cubic Ba2CmReO6 (space group Fm-3m, cubic)
functional: r2SCAN meta-GGA
interband ε2 (3 eV): 1.7
interband ε2 (5 eV): 3.9

Cr3PtN (space group P-4m2)
functional: r2SCAN meta-GGA
states at Fermi level with spin-orbit coupling: 0.75 per eV per atom
cohesive energy with spin-orbit coupling: 4.59 eV/atom

Sc3AuGa3 (space group Imm2)
functional: r2SCAN meta-GGA
mean Bader charge (Sc): 1.47 e
mean Bader charge (Au): -1.50 e
mean Bader charge (Ga): -0.97 e

monoclinic Ra2AlCmO5 (space group P21/m, monoclinic)
functional: r2SCAN meta-GGA
calculated band gap: 2.65 eV

triclinic C6H3ClF5N (space group P-1, triclinic)
functional: r²SCAN+rVV10 shifted to the HSE06 gap
refractive index at long wavelengths: 1.64
electronic permittivity: 2.69
refractive index at 589 nm: 1.67
birefringence at long wavelengths: 0.284
birefringence at 589 nm: 0.312
Abbe number: 30

orthorhombic AgCuCa4N2 (space group Amm2, orthorhombic)
functional: r2SCAN meta-GGA
unscreened plasma energy of free electrons: 2.12 eV
least unscreened plasma energy over polarisations: 0.36 eV
lowest plasmon: 11.03 eV
sunlight absorbed by an opaque piece: 54 %
daylight through a 10 nm film: 40 %
width of hyperbolic range: 0.71 eV

C7H8Cl2O4 (space group C2)
functional: r²SCAN+rVV10
energy of formation: -0.45 eV per atom

monoclinic WU3Rb2O12 (space group C2/m, monoclinic)
functional: r²SCAN+U
energy of formation: -2.94 eV per atom